Calculated properties

[DFT-HSE06] 3C-SiC, Cl atom occupying a C lattice site, 3C polytype, charge +2, spin 1/2, about Td symmetry, nucleus: C with 4 Si at 1.82 to 1.92 Å, 1.82 Å from the atom with the most spin, mean of 12 alike (remark: the cell is far too small for this state): principal ¹³C hyperfine value (smallest in size) = 2.97 MHz, principal ¹³C hyperfine value (middle in size) = 3.67 MHz, principal ¹³C hyperfine value (largest in size) = 3.82 MHz, core-polarization part of the isotropic ¹³C hyperfine coupling = 0.78 MHz
[DFT-HSE06] C (Fd-3m), B on C's site next to a vacancy of C, charge -1, spin 1, about C3v symmetry, nucleus: C with 3 C at 1.50 to 1.51 Å, with the most spin, mean of 3 alike: principal ¹³C hyperfine value (smallest in size) = 103 MHz, principal ¹³C hyperfine value (middle in size) = 103 MHz, principal ¹³C hyperfine value (largest in size) = 190 MHz, core-polarization part of the isotropic ¹³C hyperfine coupling = -32.3 MHz